YAgSn2Se4 (P2/m), electrons by r2SCAN + SOC (remark: The undoped crystal's own electrons and holes change the coefficient by 10 μV/K or more up to 10¹⁸ per cm³ at 600 K and up to 10¹⁹ at 900 K, and the second set's often at heavier doping and lower temperature too. Those values, of which some even have their sign reversed, hang on the gap, and on giving electrons and holes the same relaxation time. r2SCAN usually makes a gap too narrow. HSE06 gives these bands a gap of 0.90 eV) -> Seebeck coefficient (1e+18 cm⁻³ doping, 900 K) 16 μV K⁻¹, Seebeck coefficient (1e+19 cm⁻³ doping, 900 K) -368 μV K⁻¹, Seebeck coefficient (1e+20 cm⁻³ doping, 900 K) -313 μV K⁻¹, Seebeck coefficient (1e+21 cm⁻³ doping, 900 K) -139 μV K⁻¹
ordered Ba0.5Ca0.5O2 (P-1), free carriers (electrons) by HSE06 + SOC -> Seebeck coefficient (1e+18 cm⁻³ doping, 900 K) -628 μV K⁻¹, Seebeck coefficient (1e+19 cm⁻³ doping, 900 K) -430 μV K⁻¹, Seebeck coefficient (1e+20 cm⁻³ doping, 900 K) -240 μV K⁻¹, Seebeck coefficient (1e+21 cm⁻³ doping, 900 K) -97 μV K⁻¹
trigonal TiInSbO<sub>6</sub> (P-31c, No. 163), p-type conduction by HSE06 + SOC -> Seebeck coefficient (1e+18 cm⁻³ doping, 900 K) 884 μV K⁻¹, Seebeck coefficient (1e+19 cm⁻³ doping, 900 K) 685 μV K⁻¹, Seebeck coefficient (1e+20 cm⁻³ doping, 900 K) 487 μV K⁻¹, Seebeck coefficient (1e+21 cm⁻³ doping, 900 K) 288 μV K⁻¹
tetragonal gallium niobium oxide (GaNbO<sub>4</sub>) (I-4, No. 82), n-type carriers by r2SCAN + SOC -> Seebeck coefficient (1e+18 cm⁻³ doping, 900 K) -800 μV K⁻¹, Seebeck coefficient (1e+19 cm⁻³ doping, 900 K) -601 μV K⁻¹, Seebeck coefficient (1e+20 cm⁻³ doping, 900 K) -404 μV K⁻¹, Seebeck coefficient (1e+21 cm⁻³ doping, 900 K) -214 μV K⁻¹
tetragonal sodium copper telluride (NaCuTe) (P4/nmm, No. 129), p-type conduction by r2SCAN + SOC -> Seebeck coefficient (1e+18 cm⁻³ doping, 900 K) 650 μV K⁻¹, Seebeck coefficient (1e+19 cm⁻³ doping, 900 K) 461 μV K⁻¹, Seebeck coefficient (1e+20 cm⁻³ doping, 900 K) 276 μV K⁻¹, Seebeck coefficient (1e+21 cm⁻³ doping, 900 K) 127 μV K⁻¹
GaInO<sub>3</sub> II, n-type carriers by r2SCAN + SOC -> Seebeck coefficient (1e+18 cm⁻³ doping, 900 K) -447 μV K⁻¹, Seebeck coefficient (1e+19 cm⁻³ doping, 900 K) -254 μV K⁻¹, Seebeck coefficient (1e+20 cm⁻³ doping, 900 K) -99 μV K⁻¹
monoclinic yttrium magnesium platinum oxide (Y<sub>2</sub>MgPtO<sub>6</sub>) (P2<sub>1</sub>/c, No. 14), p-type conduction by r2SCAN + SOC -> Seebeck coefficient (1e+18 cm⁻³ doping, 900 K) 773 μV K⁻¹, Seebeck coefficient (1e+19 cm⁻³ doping, 900 K) 575 μV K⁻¹, Seebeck coefficient (1e+20 cm⁻³ doping, 900 K) 378 μV K⁻¹, Seebeck coefficient (1e+21 cm⁻³ doping, 900 K) 186 μV K⁻¹
triclinic ZrC<sub>5</sub>H<sub>5</sub>Br<sub>3</sub> (P-1, No. 2), n-type carriers by r2SCAN + SOC (remark: The electrons are so heavy that they may hop rather than move in bands, which the calculation assumes) -> Seebeck coefficient (1e+18 cm⁻³ doping, 900 K) -790 μV K⁻¹, Seebeck coefficient (1e+19 cm⁻³ doping, 900 K) -592 μV K⁻¹, Seebeck coefficient (1e+20 cm⁻³ doping, 900 K) -392 μV K⁻¹, Seebeck coefficient (1e+21 cm⁻³ doping, 900 K) -187 μV K⁻¹
monoclinic AlAgGe<sub>2</sub>O<sub>6</sub> (C2/c, No. 15), n-type carriers by HSE06 + SOC -> Seebeck coefficient (1e+18 cm⁻³ doping, 900 K) -523 μV K⁻¹, Seebeck coefficient (1e+19 cm⁻³ doping, 900 K) -326 μV K⁻¹, Seebeck coefficient (1e+20 cm⁻³ doping, 900 K) -146 μV K⁻¹
orthorhombic rubidium silver niobium sulfide (Rb<sub>2</sub>AgNbS<sub>4</sub>) (Fddd, No. 70), n-type carriers by r2SCAN + SOC -> Seebeck coefficient (1e+18 cm⁻³ doping, 900 K) -796 μV K⁻¹, Seebeck coefficient (1e+19 cm⁻³ doping, 900 K) -598 μV K⁻¹, Seebeck coefficient (1e+20 cm⁻³ doping, 900 K) -399 μV K⁻¹, Seebeck coefficient (1e+21 cm⁻³ doping, 900 K) -200 μV K⁻¹
orthorhombic SnAg<sub>2</sub>TeS<sub>2</sub> (Imm2, No. 44), p-type conduction by HSE06 + SOC -> Seebeck coefficient (1e+18 cm⁻³ doping, 900 K) 612 μV K⁻¹, Seebeck coefficient (1e+19 cm⁻³ doping, 900 K) 455 μV K⁻¹, Seebeck coefficient (1e+20 cm⁻³ doping, 900 K) 267 μV K⁻¹, Seebeck coefficient (1e+21 cm⁻³ doping, 900 K) 120 μV K⁻¹
B1 CaO, p-type conduction by r2SCAN + SOC -> Seebeck coefficient (1e+18 cm⁻³ doping, 900 K) 823 μV K⁻¹, Seebeck coefficient (1e+19 cm⁻³ doping, 900 K) 625 μV K⁻¹, Seebeck coefficient (1e+20 cm⁻³ doping, 900 K) 428 μV K⁻¹, Seebeck coefficient (1e+21 cm⁻³ doping, 900 K) 241 μV K⁻¹
tetragonal lithium uranium oxide (Li<sub>4</sub>UO<sub>5</sub>) (I4/m, No. 87), p-type conduction by r2SCAN + SOC -> Seebeck coefficient (1e+18 cm⁻³ doping, 900 K) 814 μV K⁻¹, Seebeck coefficient (1e+19 cm⁻³ doping, 900 K) 616 μV K⁻¹, Seebeck coefficient (1e+20 cm⁻³ doping, 900 K) 419 μV K⁻¹, Seebeck coefficient (1e+21 cm⁻³ doping, 900 K) 230 μV K⁻¹
wurtzite CdS, n-type carriers by r2SCAN + SOC -> Seebeck coefficient (1e+18 cm⁻³ doping, 900 K) -410 μV K⁻¹, Seebeck coefficient (1e+19 cm⁻³ doping, 900 K) -221 μV K⁻¹, Seebeck coefficient (1e+20 cm⁻³ doping, 900 K) -79 μV K⁻¹
Cd4Te3S (Pmm2), electrons by HSE06 + SOC -> Seebeck coefficient (1e+18 cm⁻³ doping, 900 K) -368 μV K⁻¹, Seebeck coefficient (1e+19 cm⁻³ doping, 900 K) -184 μV K⁻¹, Seebeck coefficient (1e+20 cm⁻³ doping, 900 K) -65 μV K⁻¹
ZnHfN2 (P3m1), electrons by r2SCAN + SOC -> Seebeck coefficient (1e+18 cm⁻³ doping, 900 K) -831 μV K⁻¹, Seebeck coefficient (1e+19 cm⁻³ doping, 900 K) -632 μV K⁻¹, Seebeck coefficient (1e+20 cm⁻³ doping, 900 K) -434 μV K⁻¹, Seebeck coefficient (1e+21 cm⁻³ doping, 900 K) -236 μV K⁻¹